{"compound": "otherwise hydrogen-saturated 2×1 silicon (001) surface", "system": "band of the Ge-H stretch of GeH2 bonded to two Si (the lower in wavenumber of 2 such; one mode per cell) at the reacting site before the step Cl* + H* → HCl(g) (with one atom from each of two neighbouring top atoms that aren't dimerised (GeH-Cl and GeH-H); each site atom also has an outer H), 2.4 nm² supercell", "method": "r2SCAN+rVV10", "remark": "not checked against measurements; this method's intensities are noisy on Si and Ge, and weak ones by twofold or more", "IR band intensity per simulation cell (electric field along the surface normal) [km/mol]": 4.3}
{"compound": "α-cristobalite SiO2(101) with 4.9 single silanols per nm²", "system": "band of the bend of OH bonded to Si (mixed with the Si-O stretch of OH bonded to Si; motion of the slab's own bonds; the higher in wavenumber of 2 such; 4 modes per cell) at the reacting site before the step O-H* + SiPh(OMe)3 → O-SiPh(OMe)2* + MeOH, 1.6 nm² cell", "method": "PBEsol", "remark": "not checked against measurements; rough, from few k-points", "integrated IR absorption intensity per cell, summed over both in-plane polarisations [km/mol]": 310}